DFT results

Task: estimate the DFT-PBEsol result for a (10-11)-oriented surface of Mn2Te3 (P63/mcm) (thickness t = 6.1 Å).
Answer: density of states within about 0.2 eV of the Fermi level 0.331 states/eV per atom, spin polarisation near the Fermi level 68.63 % and largest spin moment on one atom 3.541 μB

Q: What does DFT-r2SCAN give for ordered In0.3Ga0.5Al0.2As0.2Sb0.8 (Pm)?
A: The energy of formation is -0.24 eV/atom.

Task: estimate the vdW-DF-C09 result for ScInSnF6 (P3).
Answer: energy of formation -3.03 eV/atom

Q: What does DFT-HSE06 give for an ultrathin sheet of FeNb2S6 (C2/m) (2L)?
A: The largest spin moment on one atom is 2.609 μB.

Task: estimate the DFT-r2SCAN result for tantalum on the tungsten site in copper tungstate (CuWO4) (P21/c) (1 in every 4 substituted) (remark: not the ground state).
Answer: lattice constant a 5.418 Å, lattice constant b 4.635 Å, lattice constant c 5.613 Å, mean distance from the doped site to its 6 nearest neighbours 1.989 Å and change in volume per atom -0.648 %

Task: estimate the DFT-r2SCAN result for selenium on the tellurium site in Y10In3Te3 (P-62m) (1 in every 6 substituted).
Answer: lattice constant a 8.961 Å, lattice constant c 6.445 Å, mean distance from the doped site to its 11 nearest neighbours 3.323 Å and change in volume per atom -0.955 %

Task: estimate the vdW-DF3-opt1 result for a neutral selenium vacancy defect (site 1 of 4) in ordered Cd0.75Zn0.25Se (Pm) (vs. pure elements, 32 atoms/cell) (remark: doubtful: it includes the strain energy of another functional's geometry).
Answer: defect formation energy 2.76 eV

Task: estimate the r²SCAN+rVV10 result for Ru6Ta3Mo3Ni4 (Fmm2).
Answer: density of states within about 0.4 eV of the Fermi level 0.878 states/eV per atom

Q: What does vdW-DF3-opt2 give for Sr3Li2AuSn3 (R32)?
A: The density of states within about 0.4 eV of the Fermi level is 0.340 states/eV per atom.

Q: What does DFT-PBEsol give for Zr substituting for Cu in Ca2CuO3 (Immm) (20% Zr)?
A: The density of states within about 0.4 eV of the Fermi level is 0.250 states/eV per atom.

Q: What does TM give for Te substituting for As (site 4 of 5) in Ga7AlP3As5 (Cm) (1 in 10) (remark: doubtful: it includes the strain energy of another functional's geometry)?
A: The substitution energy is 1.22 eV.

Q: What does DFT (LDA) give for Pd3S2 (R32)?
A: The density of states within about 0.2 eV of the Fermi level is 0.363 states/eV per atom.